## Ta₂Li [No. 11]
DFT-LDA results
density of states within about 0.2 eV of the Fermi level: 0.935 states/eV per atom

## Mo2GeSi3 [Pmm2], on the lattice of Ti2GeSi3
r2SCAN+SOC results
density of states within about 0.2 eV of the Fermi level: 0.313 states/eV per atom

## Au₃InAl₂ [No. 123]
HSE12s results
density of states within about 0.2 eV of the Fermi level: 0.322 states/eV per atom

## HfIrCoAl [F-43m]
r2SCAN meta-GGA results
density of states within about 0.2 eV of the Fermi level: 0.249 states/eV per atom
mean Fermi velocity: 5.264 10⁵ m/s
spin polarisation near the Fermi level: 99.87 %
largest spin moment on one atom: 1.283 μB

## Hf2TiAl [Fm-3m]
SCAN+rVV10 results
density of states within about 0.2 eV of the Fermi level: 0.823 states/eV per atom
mean Fermi velocity: 3.209 10⁵ m/s
spin polarisation near the Fermi level: -34.46 %
largest spin moment on one atom: 1.395 μB

## Ti2CSb [R-3m]
LAK results
density of states within about 0.2 eV of the Fermi level: 0.829 states/eV per atom
mean Fermi velocity: 3.981 10⁵ m/s

## CsCl-type PdAl
SCAN results
density of states within about 0.2 eV of the Fermi level: 0.299 states/eV per atom
mean Fermi velocity: 10.93 10⁵ m/s

## BaPtZn₂ [No. 166]
r2SCAN meta-GGA results
density of states within about 0.2 eV of the Fermi level: 0.505 states/eV per atom
mean Fermi velocity: 5.377 10⁵ m/s

## BaSi2 [P6/mmm], -0.5% uniaxial strain along [11-20]
r2SCAN meta-GGA results
density of states within about 0.2 eV of the Fermi level: 0.583 states/eV per atom
mean Fermi velocity: 5.864 10⁵ m/s
energy relative to the unstrained cell: 0.056 meV/atom
uniaxial stress, positive in tension: -0.169 GPa

## Ti5Ru [Cmmm], +1% uniaxial strain along [100]
rev-vdW-DF2 results
density of states within about 0.2 eV of the Fermi level: 1.280 states/eV per atom

## SrMgZn₂Ge₂ [No. 164]
SOGGA results
density of states within about 0.2 eV of the Fermi level: 0.232 states/eV per atom

## HfSnS₄ [No. 65]
GGA-PBEsol results
density of states within about 0.2 eV of the Fermi level: 0.080 states/eV per atom

## YNi₃Cu₂ [No. 191], biaxially strained by -0.75% in the (0001) plane
GGA-PBEsol results
density of states within about 0.2 eV of the Fermi level: 0.674 states/eV per atom
energy relative to the unstrained cell: 1.375 meV/atom
mean in-plane stress, positive in tension: -2.243 GPa

## SiGe₄C [No. 156], +1.5% uniaxial deformation along [11̄00]
r2SCAN+SOC results
density of states within about 0.2 eV of the Fermi level: 0.071 states/eV per atom
energy relative to the unstrained cell: 1.783 meV/atom
uniaxial stress, positive in tension: 2.077 GPa

## PtGe2 [Pnnm]
DFT-LDA results
density of states within about 0.2 eV of the Fermi level: 0.366 states/eV per atom

## ordered LaRuGe₀.₅Si₀.₅ [No. 99], P = 4 GPa
r2SCAN meta-GGA results
density of states within about 0.2 eV of the Fermi level: 0.731 states/eV per atom

## ordered Sn₀.₂₅Si₀.₇₅ [No. 63], biaxially strained by -1% in the (001) plane
DFT-LDA results
density of states within about 0.2 eV of the Fermi level: 0.103 states/eV per atom
energy relative to the unstrained cell: 2.084 meV/atom
mean in-plane stress, positive in tension: -1.569 GPa

## Mg₃TlN [No. 221]
WC results
density of states within about 0.2 eV of the Fermi level: 0.290 states/eV per atom

## tetragonal yttrium dicarbide, biaxially strained by +1% in the (001) plane
WC+SOC results
density of states within about 0.2 eV of the Fermi level: 0.264 states/eV per atom
mean Fermi velocity: 9.129 10⁵ m/s

## MoRuIrO₆ [No. 156], biaxially strained by +0.5% in the (0001) plane
HSE12s results
density of states within about 0.2 eV of the Fermi level: 0.167 states/eV per atom
spin polarisation near the Fermi level: 29.31 %
largest spin moment on one atom: 1.404 μB
energy relative to the unstrained cell: 0.985 meV/atom
mean in-plane stress, positive in tension: 3.364 GPa

## molybdenum diarsenide [No. 12], starting from the C2 structure
GGA-PBEsol results
density of states within about 0.2 eV of the Fermi level: 0.349 states/eV per atom
shear modulus (Hill average): 95.51 GPa
Young's modulus (Hill average): 238.0 GPa
energy relative to the C2/m structure: 0.00 meV/atom
Poisson's ratio (Hill average): 0.246
longitudinal speed of sound in a polycrystal: 5.883 km/s

## WCo₂ [No. 227], in the TaCo₂ lattice
MS0 results
density of states within about 0.2 eV of the Fermi level: 1.002 states/eV per atom
spin polarisation near the Fermi level: 17.69 %
largest spin moment on one atom: 1.611 μB

## MgPdCuGe [F-43m]
HSE06 hybrid DFT results
density of states within about 0.2 eV of the Fermi level: 0.222 states/eV per atom
mean Fermi velocity: 11.65 10⁵ m/s

## Y₂Fe₂CSi₂ [No. 12]
r2SCAN+SOC results
density of states within about 0.2 eV of the Fermi level: 0.430 states/eV per atom